1. PtS2Cl2 (C2/m), sheet, 3 layers: HISS calculated band gap 1.8 eV
2. K2NiF4-type Ba2SnO4: DFT-HSE06 calculated band gap 4.4 eV
3. C1 Hf1 Nb1 Sn1, (10-10) film, approximately 8 Å thick: HISS calculated band gap 0.0 eV
4. Ge4SeTe3 (Pm): evGW@r2SCAN (remark: doubtful) calculated band gap 0.2 eV
5. AsP3 (R3): DFT (LDA) calculated band gap 0.6 eV
6. Se8 Ta1 Ti1 Zr2 (P2/m): HSE06+D3(BJ) calculated band gap 0.0 eV
7. Ga2 Hg1 Se2 Te2 (P1): vdW-DF3-opt1 calculated band gap 0.7 eV
8. ZrSnSe4 (C2/m), sheet, 1 layer: r2SCAN+rVV10 calculated band gap 0.0 eV
9. Hf4 Rh3 Ru1 (I4/mmm): DFT-r2SCAN calculated band gap 0.0 eV
10. KSnFBr2 (P21/m): DFT (LDA) calculated band gap 2.7 eV
11. Cu4 Rh1 Zn5 (P4/mmm): DFT-HSE06 calculated band gap 0.0 eV
12. Al8 Ru1(100) slab (I4/mmm), 12.6 Å thin film: DFT-HSE06 calculated band gap 0.0 eV
13. Cu8 Ru1 (I4/mmm): DFT-HSE06 calculated band gap 0.0 eV
14. MnPtCuAl, (110) film, about 11 Å thick, with Cd for the outermost Al: DFT-HSE06 calculated band gap 0.0 eV
15. B2 Mg1, (10-11) film, approximately 11 Å thick: DFT-PBEsol calculated band gap 0.0 eV
16. Bi2 In1 S1 Sb1 Te5 (Pm): DFT (LDA) calculated band gap 0.2 eV
17. Au4 Ta1(110) slab (I4/mmm), 6.2 Å thin film: HSE12s calculated band gap 0.0 eV
18. Al4 Ge1 Sn1 Te2 (I-4): DFT-r2SCAN calculated band gap 1.3 eV
19. In4AlP2As3 (Cm), (010) surface, 8.4 Å film: DFT-HSE06 calculated band gap 1.9 eV
20. Ba4 I5 Sb1(010) slab (C2/m), 10.1 Å thin film: HSE12 calculated band gap 2.1 eV
21. Ge1 S2 Sc3, (001) film, roughly 11 Å in thickness, a {110} face of the cubic parent, outermost scandium substituted with gallium: DFT-HSE06 calculated band gap 0.0 eV
22. Ba1 O4 Te1(001) slab (P21/c), 13.5 Å thin film: DFT-PBEsol calculated band gap 2.4 eV
23. Ni1 Si2 Zr2(010) slab (C2/m), 7.7 Å thin film: DFT-PBEsol calculated band gap 0.0 eV
24. Ag7 Au2 Ga2(110) slab (C2/m), 9.3 Å thin film: HISS calculated band gap 0.0 eV